* Ca$_3$Pd$_3$Zn [Cmcm]: DFT (r2SCAN) ε″ (interband, 3 eV) 6.1, ε″ (interband, 5 eV) 4.3
* Ti$_2$CoPt [P4/mmm]: DFT (r2SCAN) ε″ (interband, 3 eV) 18, ε″ (interband, 5 eV) 11
* PtTe [R$\bar{3}$m]: r²SCAN+rVV10 ε″ (interband, 3 eV) 9.5, ε″ (interband, 5 eV) 7.1
* Y$_3$Rh$_7$As$_4$ [C2/m]: DFT (r2SCAN) ε″ (interband, 3 eV) 13, ε″ (interband, 5 eV) 7.8
* ZrSi2 [Cmmm]: DFT (r2SCAN) ε″ (interband, 0.5 eV) 44, ε″ (interband, 0.75 eV) 34, ε″ (interband, 1 eV) 31, ε″ (interband, 1.25 eV) 32, ε″ (interband, 1.5 eV) 31, ε″ (interband, 2 eV) 23
* Ca$_2$AgSn [Fm$\bar{3}$m]: DFT (r2SCAN) ε″ (interband, 3 eV) 10, ε″ (interband, 5 eV) 4.5
* ScPd6Au5 [Immm]: DFT (r2SCAN) ε″ (interband, 0.5 eV) 90, ε″ (interband, 0.75 eV) 38, ε″ (interband, 1 eV) 30, ε″ (interband, 1.25 eV) 26, ε″ (interband, 1.5 eV) 23, ε″ (interband, 2 eV) 22
* Ti$_3$CTe$_3$ [P2$_1$/m]: r²SCAN+rVV10 ε″ (interband, 3 eV) 12, ε″ (interband, 5 eV) 8.6
* Ta$_4$ZnC$_2$As [P$\bar{6}$m2]: DFT (r2SCAN) ε″ (interband, 0.5 eV) 44, ε″ (interband, 0.75 eV) 36, ε″ (interband, 1 eV) 38, ε″ (interband, 1.25 eV) 31, ε″ (interband, 1.5 eV) 25, ε″ (interband, 2 eV) 21
* Nb$_2$PdCu [P4/mmm]: DFT (r2SCAN) ε″ (interband, 3 eV) 13, ε″ (interband, 5 eV) 10
* La$_4$SiAs$_2$ [I$\bar{4}$2d]: r²SCAN+rVV10 ε″ (interband, 0.5 eV) 29, ε″ (interband, 0.75 eV) 9.0, ε″ (interband, 1 eV) 11, ε″ (interband, 1.25 eV) 19, ε″ (interband, 1.5 eV) 19, ε″ (interband, 2 eV) 7.7
* Rh$_5$Be$_6$Zn [Immm]: DFT (r2SCAN) ε″ (interband, 3 eV) 14, ε″ (interband, 5 eV) 6.2